First-principles data

Crystal  Symmetry  Method  Remark  Result
SrZnO₂ (strontium zinc oxide)  R-3m  r²SCAN+D4  -  hole mass (harmonic mean over directions) 1.388 m_e
Sc2Se3  C2/m  PBEsol  -  hole mass (harmonic mean over directions) 0.611 m_e; shear modulus (Hill average) 27.48 GPa; Young's modulus (Hill average) 70.99 GPa; Poisson's ratio (Hill average) 0.292; longitudinal speed of sound in a polycrystal 4.488 km/s
Br₈HfZr  P2  LDA  -  hole mass (harmonic mean over directions) 0.763 m_e; highest zone-centre vibration of the computed cell 294.8 cm⁻¹
F₄Ir₄S₃Se  R3m  vdW-DF3-opt1  -  hole mass (harmonic mean over directions) 0.940 m_e; energy of mixing from IrSF and IrSeF in the R3m structure -0.245 meV/atom
HfO₆TiZr  P3m1  PBEsol  -  hole mass (harmonic mean over directions) 3.245 m_e
Sr2Si2AsP3  C2  HSE06  -  hole mass (harmonic mean over directions) 0.373 m_e; energy of mixing from SrSiAs2 and SrSiP2 in the I-42d structure 1.730 meV/atom
RbNa2P  Fm-3m  r2SCAN  -  hole mass (harmonic mean over directions) 0.394 m_e
BaMg₂O₃  P-3m1  PBEsol  doubtful: two programs disagree under PBEsol  hole mass (harmonic mean over directions) 0.861 m_e
SrCaLi2P2  P-3m1  TASK  -  hole mass (harmonic mean over directions) 0.367 m_e
S₂SeY₂  Immm  PBEsol  doubtful  hole mass (harmonic mean over directions) 0.637 m_e
S₂SeTeZn₄  I-42m  r2SCAN  -  hole mass (harmonic mean over directions) 0.320 m_e
Hf3Te2SeH3I3  Cm  r²SCAN+D3(BJ)  -  hole mass (harmonic mean over directions) 0.641 m_e; highest zone-centre vibration of the computed cell 1022 cm⁻¹; energy of mixing from HfTeHI and HfSeHI in the R3m structure 1.355 meV/atom